r²SCAN+rVV10 predicts that the (001) surface of BaAg2SiS4 (I222) has a surface energy of 0.5 J/m2.
r²SCAN+rVV10 gives orthorhombic BiDySe3 (No. 62) a formation energy of -1.3 eV/atom.
the study of adsorption in HSE06+D4 (starting from r²SCAN's structures) gives rhombohedral HfP2Sr (10-14) (No. 166) an adsorption energy of H by HSE06+D4 of 0.04 eV.
r2SCAN predicts that orthorhombic Hf3Ni2Si3 (001) (No. 63) (no spin) has a surface energy of 2.3 J/m2.
PBEsol predicts that cubic Al4As3Sb (No. 215) has a density of 3.88 g/cm³ and an energy above competing phases of 26 meV/atom.
r2SCAN predicts that La2BiO2 (I4/mmm) has a density of 7.28 g/cm³, an energy above competing phases of -101 meV/atom, a cohesive energy of 6.09 eV/atom and a states at Fermi level of 0.15 per eV per atom.
r2SCAN predicts that orthorhombic Ir2Rh (No. 71) has a bulk modulus of 349 GPa.
r²SCAN+rVV10 gives the (100) surface of CuAu-ordered InGaP2 (P-4m2) (remark: from the mean of two faces 0.3 eV apart) a semilocal electron affinity of 3.98 eV and a semilocal ionisation energy of 5.37 eV.
HSE06 gives Rb2Se3 (Cmc21) a calculated least direct gap of 1.67 eV.
r2SCAN gives the (331) surface of Mn2VAl (Fm-3m) a work function of 4.0 eV.
r²SCAN+rVV10 gives monoclinic Ag16CuHg8S24Se8Sn7 (No. 8) a density of 5.92 g/cm³, an energy above competing phases of 50 meV/atom, a cohesive energy of 3.07 eV/atom and a states at Fermi level of 0.24 per eV per atom.
r²SCAN+rVV10 gives monoclinic molybdenyl nitrate (MoO2(NO3)2) (No. 14) a magnetic moment of 0.0 μB/atom.